DFT results

With HSE06 at r2SCAN's lattice, we obtain for a substitutional tin impurity at the gallium site paired with a substitutional beryllium impurity at the gallium site (Sn_{Ga}–Be_{Ga}) in β-gallia (C2/m) (charge 0, at a 4-fold site of Ga and a 6-fold site of Ga, Cs symmetry) a mean Be–O distance (defect Be to 3 O neighbours) of 1.641 Å.